Compound	Space group	Case	Functional	Remark	Result
ordered Sn0.5Ge0.5Sb2S4	R-3m	-	DFT (r2SCAN)	doubtful	hole mass (harmonic mean over directions) 0.503 m_e
ordered W0.5Mo0.5O3	P21/m	-3% uniaxial strain along [001], other dimensions held	rev-vdW-DF2	-	hole mass (harmonic mean over directions) 1.760 m_e; energy relative to the unstrained cell 1.911 meV/atom; uniaxial stress, positive in tension -1.195 GPa
ordered MgZr0.5Ti0.5O3	Fm-3m	-	DFT (PBEsol)	doubtful	hole mass (harmonic mean over directions) 1.521 m_e
Mg2 O3 Zn1	P-3m1	-0.5% biaxial strain in the (11-20) plane	DFT (PBEsol)	-	hole mass (harmonic mean over directions) 1.066 m_e; energy relative to the unstrained cell 0.621 meV/atom; mean in-plane stress, positive in tension -1.820 GPa
As1 Ge1 K1 O1	R3m	-	DFT (PBEsol)	-	hole mass (harmonic mean over directions) 0.944 m_e
ordered Cs0.5Rb0.5InBr0.5Cl2.5	Imm2	-	DFT (PBEsol)	doubtful	hole mass (harmonic mean over directions) 0.614 m_e
Ba2 La1 O6 Ta1	R-3	+3% biaxial strain in the (0001) plane	DFT (r2SCAN)	doubtful	hole mass (harmonic mean over directions) 2.620 m_e
rhombohedral CsGeBr3	R3m	-	r2SCAN+D3(BJ)	-	hole mass (harmonic mean over directions) 0.064 m_e
KNbO3	Pm-3m	-1.6% uniaxial strain along [111]	rev-vdW-DF2	doubtful	hole mass (harmonic mean over directions) 1.472 m_e
MgZnO2	R-3m	-	LDA+U	-	hole mass (harmonic mean over directions) 1.197 m_e
Mn1 O3 Zn1	R32	-1.5% biaxial strain in the (0001) plane	DFT (LDA)	doubtful	hole mass (harmonic mean over directions) 4.015 m_e
ordered WS1.5Te0.5	Pmc21	-2.4% uniaxial strain along [100]	r2SCAN+rVV10	-	hole mass (harmonic mean over directions) 0.885 m_e